Simulation summary

BeO in P42/mnm, no spin | DFT-r2SCAN | ρ 2.92 g/cm^3 | E_coh 6.28 eV atom⁻¹ [experimental value: BeO (P63mc): cohesive energy 280.55 kcal/mol (single crystal, atomization enthalpy at 298.15 K); BeO (rutile, P42/mnm): density 2.69 g/cm³ (high-temperature form, above about 2050 C)]
Sr₂GaCrPO₃ in P4/nmm, No. 129 | DFT-r2SCAN | ρ 5.17 g/cm^3 | energy above the convex hull of competing phases 76 meV per atom | E_coh 4.84 eV atom⁻¹ | total density of states (TDOS) at EF 0.19 per eV per atom
Co₂Hf₂NbN₅ in P2/m, No. 10 | DFT-r2SCAN | largest local moment 2.06 μ_B | μ_0M_s 0.00 T | magnitude of the spin polarisation P at the Fermi energy 0.00 % | energy change from FM to the most stable non-FM ordering -43 meV per magnetic atom
TbSn3Bi5 in P4/nmm | r2SCAN+rVV10 | heat of formation -0.1 eV atom⁻¹
Ba2RhO5 in Pnma | DFT-r2SCAN | net magnetization 0.0 μ_B/atom
FeCo₂Pd₂Pt in Amm2, No. 38 | DFT-r2SCAN | bulk modulus 195 GPa
tin monoxide in P2₁/c, No. 14 | DFT-HSE06 | computed minimum direct energy gap 1.72 eV | computed energy gap including spin-orbit interaction 1.72 eV [experimental value: SnO (P4/nmm): smallest direct gap 2.27 eV, band gap 0.7 eV (indirect, optical absorption)]
Mn₂VF₆ in P4₂/mnm, No. 136 | r2SCAN+U | bulk modulus 98 GPa
silver titanate in Cmc2₁, No. 36 | DFT-r2SCAN | heat of formation -1.6 eV atom⁻¹
TiMn3Al2Ge2 in P-4m2 | DFT-r2SCAN | ρ 5.91 g/cm^3 | E_coh 3.92 eV atom⁻¹ | total density of states (TDOS) at EF 0.511 per eV per atom
SrSc₂SiO₆ in P1̄, No. 2 | DFT-r2SCAN | computed minimum direct energy gap 4.42 eV
GeVO(PO₄) in P1̄, No. 2 | r2SCAN+U | net magnetization 0.0 μ_B/atom
cesium metaphosphate in C222₁, No. 20 | r2SCAN0 | computed E_gap 8.0 eV
TcOsSb₄ (101) surface in P2/m, No. 10 | DFT-r2SCAN | surface energy 0.9 J m⁻²
Sc2SbS5 in P-1 | r2SCAN+rVV10 | heat of formation -1.4 eV atom⁻¹
Ni₄Pd₄Ag in I4/mmm, No. 139, double counting: fixed, bands: r2scan, kelvin: 600 | r2SCAN+DMFT at 600 K with a fixed double counting, paramagnetic | charge gap of the paramagnetic DMFT solution 0.0 eV | maximum persistent local magnetic moment along one axis in the paramagnetic state (DMFT) 0.50 μ_B | max. local √⟨m_z²⟩ (DMFT) 1.04 μ_B